DFT results

When GeSi2C2Sn (space group #119) is calculated with r²SCAN, the DOS near E_F (about ±0.2 eV) is 0.125 states/eV per atom.

When Sc2PtAl4Pb2 (space group I4/mmm) is calculated with TPSS, the DOS near E_F (about ±0.2 eV) is 0.399 states/eV per atom.